When the gas-phase reaction Al(iBu)Cl2 → AlCl2 + iBu is calculated with CCSD(T)//PBE0-D3(BJ) (remark: not checked against measurements), the bond dissociation enthalpy at 298 K is 334.6 kJ mol⁻¹.
We ran CCSD(T)//PBE0-D3(BJ) on the gas-phase reaction Cd(OH) → Cd + OH (remark: not checked against measurements) and found that its bond dissociation enthalpy at 298 K is 127.0 kJ mol⁻¹.
When the gas-phase reaction MgBr → Mg + Br is calculated with CCSD(T)//PBE0-D3(BJ) (remark: not checked against measurements), the bond dissociation enthalpy at 298 K is 249.6 kJ mol⁻¹.
When the gas-phase reaction InMe3(C2H4) → InMe3 + C2H4 is calculated with CCSD(T)//PBE0-D3(BJ) (remark: a ligand is only loosely held), the bond dissociation enthalpy at 298 K is 26.6 kJ mol⁻¹.
We ran r²SCAN-D4//PBE0-D3(BJ) on the gas-phase reaction Ge(OtBu)2 → Ge(OtBu) + OtBu (remark: not checked against measurements) and found that its bond dissociation enthalpy at 298 K is 368.6 kJ mol⁻¹.
We ran CCSD(T)//PBE0-D3(BJ) on the gas-phase reaction MoCl5(NH3) → MoCl5 + NH3 and found that its bond dissociation enthalpy at 298 K is 105.5 kJ mol⁻¹.
When the gas-phase reaction TiF4(thf) → TiF4 + THF (thf: tetrahydrofuran) is calculated with r²SCAN-D4//PBE0-D3(BJ) (remark: not checked against measurements), the bond dissociation enthalpy at 298 K is 68.4 kJ mol⁻¹.
We ran PBE0-D3(BJ) on the gas-phase reaction Hf(NMe2)3(OSiH3) → Hf(NMe2)3 + OSiH3 (remark: not checked against measurements) and found that its bond dissociation enthalpy at 298 K is 567.3 kJ mol⁻¹ and its entropy of reaction at 298 K and 1 bar is 165 J/(mol K).
We ran CCSD(T)//PBE0-D3(BJ) on the gas-phase reaction GeCl3(NEtMe) → GeCl3 + NEtMe (remark: not checked against measurements) and found that its bond dissociation enthalpy at 298 K is 314.9 kJ mol⁻¹.
We ran ωB97M-V//PBE0-D3(BJ) on the gas-phase reaction TiEt3 → TiEt2 + Et and found that its bond dissociation enthalpy at 298 K is 241.9 kJ mol⁻¹, its ΔG_rxn at 298 K and 1 bar is 194 kJ mol⁻¹, its ΔG_rxn at 500 K and 1 bar is 160 kJ mol⁻¹ and its ΔG_rxn at 700 K and 1 bar is 125 kJ mol⁻¹.
We ran ωB97M-V//PBE0-D3(BJ) on the gas-phase reaction Ru(C6H6)(chd) → Ru(C6H6) + chd (chd: 1,3-cyclohexadiene) (remark: not checked against measurements; unsure, as CCSD(T) disagrees) and found that its bond dissociation enthalpy at 298 K is 329.9 kJ mol⁻¹, its ΔG_rxn at 298 K and 1 bar is 271 kJ mol⁻¹, its ΔG_rxn at 500 K and 1 bar is 230 kJ mol⁻¹ and its ΔG_rxn at 700 K and 1 bar is 189 kJ mol⁻¹.
We ran ωB97M(2)//PBE0-D3(BJ) on the gas-phase reaction InBr3(OH2) → InBr3 + H2O (remark: this method missed its lab check) and found that its bond dissociation enthalpy at 298 K is 72.4 kJ mol⁻¹.
When the gas-phase reaction Fe(CO)4(PMe3) → Fe(CO)3(PMe3) + CO is calculated with ωB97M(2)//PBE0-D3(BJ) (remark: this method missed its lab check; far from the other functionals; a ground state's spin is unsure), the bond dissociation enthalpy at 298 K is 295.2 kJ mol⁻¹.
We ran r²SCAN-D4//PBE0-D3(BJ) on the gas-phase reaction GaF3(NCMe) → GaF3 + MeCN (NCMe: acetonitrile) (remark: this method missed its lab check) and found that its bond dissociation enthalpy at 298 K is 114.4 kJ mol⁻¹.
We ran r²SCAN-D4//PBE0-D3(BJ) on the gas-phase reaction Hf(OMe)4(NH3) → Hf(OMe)4 + NH3 (remark: not checked against measurements) and found that its bond dissociation enthalpy at 298 K is 59.6 kJ mol⁻¹.
When the gas-phase reaction GeH2(py) → GeH2 + pyridine (py: pyridine) is calculated with ωB97M-V//PBE0-D3(BJ) (remark: not checked against measurements), the bond dissociation enthalpy at 298 K is 101.9 kJ mol⁻¹, the ΔG_rxn at 298 K and 1 bar is 61 kJ mol⁻¹, the ΔG_rxn at 500 K and 1 bar is 32 kJ mol⁻¹ and the ΔG_rxn at 700 K and 1 bar is 4 kJ mol⁻¹.
When the gas-phase reaction TaF4(NH2) → TaF4 + NH2 is calculated with r²SCAN-D4//PBE0-D3(BJ) (remark: not checked against measurements), the bond dissociation enthalpy at 298 K is 398.7 kJ mol⁻¹.
When the gas-phase reaction Al(nPr)3 → Al(nPr)2 + nPr is calculated with ωB97M(2)//PBE0-D3(BJ) (remark: not checked against measurements), the bond dissociation enthalpy at 298 K is 333.7 kJ mol⁻¹.
When the gas-phase reaction SnHI3 → SnHI2 + I is calculated with ωB97M(2)//PBE0-D3(BJ), the bond dissociation enthalpy at 298 K is 247.0 kJ mol⁻¹.
When the gas-phase reaction ScCp2(OEt) → ScCp2 + OEt is calculated with ωB97M-V//PBE0-D3(BJ) in PySCF (remark: not checked against measurements; unsure, as CCSD(T) disagrees), the bond dissociation enthalpy at 298 K is 424.4 kJ mol⁻¹.
When the gas-phase reaction Li(dmap) → Li + dmap (dmap: 1-dimethylamino-2-propoxo) is calculated with CCSD(T)//PBE0-D3(BJ) (remark: not checked against measurements), the bond dissociation enthalpy at 298 K is 431.4 kJ mol⁻¹.
We ran CCSD(T)//PBE0-D3(BJ) on the gas-phase reaction AuMe(thf) → AuMe + THF (thf: tetrahydrofuran) and found that its bond dissociation enthalpy at 298 K is 86.2 kJ mol⁻¹.
We ran ωB97M(2)//PBE0-D3(BJ) on the gas-phase reaction MoCl5(OiPr) → MoCl5 + OiPr (remark: not checked against measurements) and found that its bond dissociation enthalpy at 298 K is 220.5 kJ mol⁻¹.
When the gas-phase reaction Pd(MeCp)(allyl) → Pd(MeCp) + allyl is calculated with PBE0-D3(BJ) (remark: not checked against measurements), the bond dissociation enthalpy at 298 K is 292.5 kJ mol⁻¹ and the entropy of reaction at 298 K and 1 bar is 206 J/(mol K).
We ran ωB97M-V//PBE0-D3(BJ) on the gas-phase reaction TiCl(NMe2)3 → TiCl(NMe2)2 + NMe2 (remark: not checked against measurements; unsure, as CCSD(T) disagrees) and found that its bond dissociation enthalpy at 298 K is 313.9 kJ mol⁻¹, its ΔG_rxn at 298 K and 1 bar is 252 kJ mol⁻¹, its ΔG_rxn at 500 K and 1 bar is 209 kJ mol⁻¹ and its ΔG_rxn at 700 K and 1 bar is 168 kJ mol⁻¹.
When the gas-phase reaction ReF6 → ReF5 + F is calculated with ωB97M-V//PBE0-D3(BJ) (remark: spin-orbit coupling is treated only roughly), the bond dissociation enthalpy at 298 K is 367.3 kJ mol⁻¹, the ΔG_rxn at 298 K and 1 bar is 323 kJ mol⁻¹, the ΔG_rxn at 500 K and 1 bar is 292 kJ mol⁻¹ and the ΔG_rxn at 700 K and 1 bar is 263 kJ mol⁻¹.
We ran CCSD(T)//PBE0-D3(BJ) on the gas-phase reaction MnCp(CO)2(PMe3) → MnCp(CO)(PMe3) + CO and found that its bond dissociation enthalpy at 298 K is 226.0 kJ mol⁻¹.
We ran ωB97M(2)//PBE0-D3(BJ) on the gas-phase reaction AsCl2(NMe2) → AsCl2 + NMe2 (remark: not checked against measurements) and found that its bond dissociation enthalpy at 298 K is 262.4 kJ mol⁻¹.
We ran ωB97M-V//PBE0-D3(BJ) on the gas-phase reaction Ti(OMe)4(NCMe) → Ti(OMe)4 + MeCN (NCMe: acetonitrile) (remark: not checked against measurements; a ligand is only loosely held) and found that its bond dissociation enthalpy at 298 K is 22.4 kJ mol⁻¹, its ΔG_rxn at 298 K and 1 bar is -17 kJ mol⁻¹, its ΔG_rxn at 500 K and 1 bar is -46 kJ mol⁻¹ and its ΔG_rxn at 700 K and 1 bar is -75 kJ mol⁻¹.
When the gas-phase reaction GaCl3(PMe3) → GaCl3 + PMe3 is calculated with r²SCAN-D4//PBE0-D3(BJ) (remark: this method missed its lab check), the bond dissociation enthalpy at 298 K is 154.2 kJ mol⁻¹.
We ran PBE0-D3(BJ) on the gas-phase reaction Mo(iBu)F5 → MoF5 + iBu and found that its bond dissociation enthalpy at 298 K is 105.4 kJ mol⁻¹ and its entropy of reaction at 298 K and 1 bar is 219 J/(mol K).
We ran CCSD(T)//PBE0-D3(BJ) on the gas-phase reaction MoEt4 → MoEt3 + Et and found that its bond dissociation enthalpy at 298 K is 248.6 kJ mol⁻¹.